Computed values

- scandium germanide ScGe2 (Cmcm): PBEsol + Boltzmann transport (remark: the same calculation in r2SCAN missed its lab check) phonon-limited electrical resistivity along a at 373 K 22.3 uOhm cm, ρb(373 K), phonon-limited 29.5 uOhm cm, c-axis phonon-limited resistivity at 373 K 14.9 uOhm cm, orientationally averaged phonon-limited resistivity at 373 K 20.6 uOhm cm
- tantalum rhodium phosphide TaRhP (Pnma), at the r2SCAN equilibrium geometry, lattice constants ordered b < a < c: LAK average Fermi velocity 3.38 ×10⁵ m/s
- the reaction Ir(C2H4)2(Cp)* + H* → Ir(C2H4)2* + CpH* on Si-terminated IrSi(011) (axes b < a < c): rev-vdW-DF2 (remark: this method puts whole depositions too far uphill; an adsorbed state has a lower form, perhaps behind a barrier) reaction energy E_rxn, non-interacting separate adsorbates -2.32 eV
- clean Si(001)-(2×1) with one top-layer Ge neighbour that is not bonded to the reaction site, at the nearest like site, reaction Si2H6(g) → Si2H5* + H* (dissociative adsorption) at the two atoms of one dimer (bare Si and bare Si), cell cross-section 2.36 nm² parallel to the surface: r²SCAN+rVV10 (remark: not checked against measurements) adsorption energy prior to reaction, negative for binding -0.63 eV, reaction energy from separated reactants to product -2.51 eV